With DFT-PBEsol, we obtain for AlGaTa2O8 in Cm a lowest optical phonon at the zone centre (negative if imaginary) of 88.26 cm⁻¹, a mean electronic relative permittivity of 4.090 and a long-wavelength refractive index (mean over directions) of 2.022.

With PET-MAD-S 1.6 (machine-learned potential), we obtain for ordered Zn₀.₂Hg₀.₈Se₀.₄Te₀.₆ in I4̄m2, no. 119 a shear modulus (Hill average) of 14.89 GPa, a Young's modulus (Hill average) of 40.07 GPa, an elastic constant C11 of 66.98 GPa, an elastic constant C12 of 23.65 GPa, an elastic constant C13 of 37.92 GPa and an elastic constant C33 of 55.72 GPa.

With MACE-MPA-0 (machine-learned potential), we obtain for La₂Pt₂O₃N in Fmmm, no. 69 (remark: doubtful: it relaxed to a cell whose proportions differ from the given one's by over 8%; without LO-TO splitting) a highest zone-center phonon of 774 cm⁻¹.

Calculations on RuPt₂ in I4/mmm, no. 139 with DFT (LDA) (remark: doubtful: it includes the strain energy of another functional's geometry) yield a formation energy of 0.2 eV per atom.

With DFT-PBEsol, we obtain for Cu₂GeTe₃ (copper germanium telluride) in Imm2, no. 44 (uniaxial [001] strain of -1.5%) a lowest optical phonon at the zone centre (negative if imaginary) of 45.67 cm⁻¹.

With PET-OMAD-S (machine-learned potential), we obtain for CuHg2AlSeS3 in Cm a shear modulus (Hill average) of 20.95 GPa, a Young's modulus (Hill average) of 56.89 GPa, a highest zone-centre vibration of the computed cell of 402.5 cm⁻¹, an energy of mixing from CuHg2AlS4 and CuHg2AlSe4 in the I-42m structure of 2.536 meV/atom, a Poisson's ratio (Hill average) of 0.358 and a longitudinal speed of sound in a polycrystal of 3.892 km/s.

Calculations on fluorite cerium(IV) oxide (uniaxial [001] strain of +0.75%) with HSE06+BSE (remark: doubtful) yield a binding energy of the lowest direct exciton of 0.428 eV, an energy of the lowest bright exciton of 3.212 eV and a refractive index at 589 nm with excitons of 2.740. Measurements on unstrained CeO2 (cubic, Fm-3m) find a refractive index of 2.2 (at 5000 nm).

With PET-OMAD-S (machine-learned potential), we obtain for IrRh2Te3S6 in C2/m (remark: doubtful: the cell and its end members may not have kept one structure) an energy of mixing from RhTeS2 and IrTeS2 in the R-3m structure of -2.469 meV/atom.

Calculations on PbSi₄C₄Sn in P3m1, no. 156 with DFT-r2SCAN (remark: without LO-TO splitting) yield a highest zone-center phonon of 884 cm⁻¹.

Calculations on NiAl₇ in Fm3̄m, no. 225 with DFT-r2SCAN (remark: doubtful: the k-mesh, or the interpolation on it, may be too coarse) yield a density of states within about 0.2 eV of the Fermi level of 0.458 states/eV per atom.

With DFT-r2SCAN, we obtain for MgCu₂GeSe₄ in I4̄2m, no. 121 a volume of 23 Å³ per atom.

Calculations on BaCuZnIn in R3m, no. 160 with DFT (LDA) yield a theoretical band gap of 0.0 eV.